Computed values

## Mg3HfZr12 (P4/mmm), Ca-on-Mg substitution (site 1 of 2), 1 out of 6
SG4 results
density of states within about 0.4 eV of the Fermi level: 1.205 states/eV per atom

## SrRh2SiGe (Cmme), Sb-on-Si substitution, 1 out of 6
PBEsol results
density of states within about 0.4 eV of the Fermi level: 0.540 states/eV per atom

## Ti6Ir7Al16 (Fm-3m), As-on-Al substitution (13-fold site), 1 out of 16
PBEsol results
density of states within about 0.4 eV of the Fermi level: 0.464 states/eV per atom

## Mo3C2Si (P63/mmc), W substituting for Mo (6-fold site), 1 in 24
PBEsol results
density of states within about 0.4 eV of the Fermi level: 0.664 states/eV per atom

## LaZrNi4Ga2 (P-6m2), Fe-on-Ni substitution (10-fold site), doped with 6.25% iron
WC results
density of states within about 0.4 eV of the Fermi level: 0.716 states/eV per atom

## Pt2PdSe6 (P-31m)
LDA results
density of states within about 0.4 eV of the Fermi level: 0.296 states/eV per atom

## Fe8S4TeSe3 (I4mm)
rev-vdW-DF2 results
density of states within about 0.4 eV of the Fermi level: 0.773 states/eV per atom
energy of mixing from Fe2SSe and Fe2STe in the P4mm structure: 1.360 meV/atom

## Mo10B5C (P2), small pair separation
PBEsol results
density of states within about 0.4 eV of the Fermi level: 0.532 states/eV per atom